Computed values

[Stillinger-Weber (force field)] CdHg4Se3Te2 [Imm2]: Voigt–Reuss–Hill shear modulus = 17.93 GPa, Hill Young's modulus EH = 47.76 GPa, νH = 0.332, vL (polycrystal) = 3.038 km s⁻¹, S-wave velocity of the polycrystalline material = 1.524 km s⁻¹, Debye temperature (elastic) = 163.3 K